Task: estimate the r²SCAN with half a core hole result for an O atom (neighbours Zn at 1.94 Å (which has 4 O), In at 2.17 Å (5 O), In at 2.28 Å (5 O), In at 2.33 Å (5 O)) in In-Zn-O in the amorphous phase (In:Zn at. ratio 2:1) (defect-free, melt-quenched sample 3, broadened by 1 eV, energy scale aligned to the experimental peak of ZnO) (remark: not checked against measurements; a learned potential made the glass).
Answer: peak cross-section of the O K-edge absorption (1st of 4 peaks) 0.99 Mb, peak cross-section of the O K-edge absorption (2nd of 4 peaks) 0.97 Mb, peak cross-section of the O K-edge absorption (3rd of 4 peaks) 0.72 Mb and peak cross-section of the O K-edge absorption (4th of 4 peaks) 0.70 Mb

Task: estimate the LAK with a full core hole on r²SCAN geometries result for an O atom (neighbours In at 2.18 Å (which has 6 O), In at 2.25 Å (6 O), In at 2.25 Å (7 O), In at 2.28 Å (6 O)) in In-Zn-O in the amorphous phase (In:Zn at. ratio 5:1) (defect-free, melt-quenched sample 6, broadened by 1 eV, energy scale aligned to the experimental peak of ZnO) (remark: not checked against measurements; a learned potential made the glass).
Answer: peak cross-section of the O K-edge absorption (1st of 3 peaks) 1.34 Mb, peak cross-section of the O K-edge absorption (2nd of 3 peaks) 0.59 Mb and peak cross-section of the O K-edge absorption (3rd of 3 peaks) 0.52 Mb

Task: estimate the r²SCAN with a full core hole result for an O atom (neighbours Ga at 1.82 Å (which has 4 O), Zn at 1.97 Å (4 O), In at 2.07 Å (5 O)) in amorphous indium gallium zinc oxide with an atomic ratio of In:Ga:Zn = 3:2:1 (defect-free, melt-quenched sample 2, broadened by 1 eV, energy scale aligned to the experimental peak of ZnO) (remark: not checked against measurements; a learned potential made the glass).
Answer: peak cross-section of the O K-edge absorption (1st of 2 peaks) 1.17 Mb and peak cross-section of the O K-edge absorption (2nd of 2 peaks) 0.36 Mb

Task: estimate the r²SCAN with a full core hole result for an O atom (neighbours Ga at 1.90 Å (which has 4 O), Ga at 1.93 Å (5 O), In at 2.06 Å (4 O); 2.32 Å from the defect) at an O vacancy (charge +2; the missing O was bonded to 1 In, 1 Ga and 1 Zn; nearest metals Ga at 2.1 Å, In at 2.4 Å, Zn at 2.4 Å, Zn at 2.8 Å and In at 3.2 Å) in amorphous InGaZnO4 with a low mass density of 5.24 g cm⁻³ (broadening = 1 eV, energy calibrated to expt. ZnO peak) (remark: not checked against measurements; a learned potential made the glass).
Answer: peak cross-section of the O K-edge absorption (the only peak) 1.07 Mb

Task: estimate the r²SCAN with a full core hole result for an O atom (neighbours Zn at 2.02 Å (which has 4 O), Zn at 2.04 Å (4 O), In at 2.12 Å (5 O), Zn at 2.21 Å (5 O); 2.69 Å from the defect) at an O vacancy (charge +2; the missing O was bonded to 2 In and 1 Zn; nearest metals Zn at 2.1 Å, In at 2.2 Å, In at 2.3 Å, In at 3.3 Å and Zn at 3.5 Å) in amorphous indium gallium zinc oxide with an atomic ratio of In:Ga:Zn = 2:1:3 (broadening = 1 eV, energy calibrated to expt. ZnO peak) (remark: not checked against measurements; a learned potential made the glass).
Answer: peak cross-section of the O K-edge absorption (1st of 2 peaks) 1.08 Mb and peak cross-section of the O K-edge absorption (2nd of 2 peaks) 0.60 Mb

Q: What does LAK with a full core hole on r²SCAN geometries give for an O atom (neighbours Ga at 1.86 Å (which has 4 O), In at 2.13 Å (5 O), In at 2.14 Å (6 O); 3.25 Å from the defect) at an O vacancy (charge +2; the missing O was bonded to 2 In and 1 Ga; nearest metals In at 2.1 Å, In at 2.4 Å, Ga at 2.8 Å, Ga at 3.1 Å and Zn at 3.3 Å) in amorphous indium gallium zinc oxide with an atomic ratio of In:Ga:Zn = 2:3:1 (broadening = 1 eV, energy calibrated to expt. ZnO peak) (remark: not checked against measurements; a learned potential made the glass; includes a lasting rearrangement of the glass)?
A: The peak cross-section of the O K-edge absorption (1st of 3 peaks) is 0.99 Mb, the peak cross-section of the O K-edge absorption (2nd of 3 peaks) is 0.79 Mb and the peak cross-section of the O K-edge absorption (3rd of 3 peaks) is 0.38 Mb.

Task: estimate the r²SCAN with a full core hole result for an O atom (neighbours Ga at 1.81 Å (which has 4 O), Ga at 1.82 Å (4 O), Zn at 2.09 Å (4 O)) in amorphous Ga-Zn oxide (Ga:Zn = 5:1) (defect-free, quenched sample 8, 1 eV broadening, energy scale calibrated to ZnO's measured peak) (remark: not checked against measurements; a learned potential made the glass).
Answer: peak cross-section of the O K-edge absorption (1st of 2 peaks) 1.11 Mb and peak cross-section of the O K-edge absorption (2nd of 2 peaks) 0.77 Mb

Q: What does r²SCAN with half a core hole give for the mean spectrum of 8 random O atoms in amorphous Ga-Zn oxide (Ga:Zn = 2:1) (defect-free, quenched sample 4, 1 eV broadening, energy scale calibrated to ZnO's measured peak) (remark: not checked against measurements; a learned potential made the glass)?
A: The peak cross-section of the O K-edge absorption (1st of 2 peaks) is 1.08 Mb and the peak cross-section of the O K-edge absorption (2nd of 2 peaks) is 0.99 Mb.

Task: estimate the r²SCAN with half a core hole result for an O atom (neighbours Ga at 1.88 Å (which has 5 O), Ga at 1.92 Å (5 O), Ga at 1.92 Å (5 O)) in In-Ga-O in the amorphous phase (In:Ga at. ratio 1:5) (defect-free, melt-quenched sample 7, broadened by 1 eV, energy scale aligned to the experimental peak of ZnO) (remark: not checked against measurements; a learned potential made the glass).
Answer: peak cross-section of the O K-edge absorption (1st of 3 peaks) 1.00 Mb, peak cross-section of the O K-edge absorption (2nd of 3 peaks) 1.32 Mb and peak cross-section of the O K-edge absorption (3rd of 3 peaks) 0.64 Mb

Q: What does LAK with a full core hole on r²SCAN geometries give for an O atom (neighbours Zn at 1.83 Å (which has 4 O), Zn at 1.86 Å (4 O), Zn at 1.91 Å (4 O); 2.74 Å from the defect) at an O vacancy (charge +2; the missing O was bonded to 1 Ga and 2 Zn; nearest metals Ga at 2.4 Å, Zn at 2.7 Å, Zn at 2.7 Å, Zn at 2.7 Å and Zn at 2.8 Å) in Ga-Zn-O in the amorphous phase (Ga:Zn at. ratio 1:5) (broadening = 1 eV, energy calibrated to expt. ZnO peak) (remark: not checked against measurements; a learned potential made the glass)?
A: The peak cross-section of the O K-edge absorption (1st of 2 peaks) is 0.93 Mb and the peak cross-section of the O K-edge absorption (2nd of 2 peaks) is 0.47 Mb.

Task: estimate the LAK with a full core hole on r²SCAN geometries result for an O atom (neighbours Ga at 1.86 Å (which has 5 O), Ga at 1.89 Å (6 O), Ga at 1.94 Å (5 O)) in In-Ga-O in the amorphous phase (In:Ga at. ratio 1:2) (defect-free, melt-quenched sample 2, broadened by 1 eV, energy scale aligned to the experimental peak of ZnO) (remark: not checked against measurements; a learned potential made the glass).
Answer: peak cross-section of the O K-edge absorption (1st of 3 peaks) 1.18 Mb, peak cross-section of the O K-edge absorption (2nd of 3 peaks) 1.03 Mb and peak cross-section of the O K-edge absorption (3rd of 3 peaks) 0.31 Mb

Task: estimate the r²SCAN with half a core hole result for an O atom (of a hydroxyl; neighbours Ga at 1.91 Å (which has 4 O), Ga at 1.95 Å (5 O); H at 1.016 Å; 1.02 Å from the defect) at interstitial H (charge +1; as a hydroxyl; nearest metals Ga at 2.3 Å, Ga at 2.5 Å, In at 2.7 Å, In at 3.1 Å and In at 3.3 Å) in In-Ga-O in the amorphous phase (In:Ga at. ratio 2:1) (broadening = 1 eV, energy calibrated to expt. ZnO peak) (remark: not checked against measurements; a learned potential made the glass; includes a lasting rearrangement of the glass).
Answer: peak cross-section of the O K-edge absorption (1st of 2 peaks) 0.74 Mb and peak cross-section of the O K-edge absorption (2nd of 2 peaks) 1.29 Mb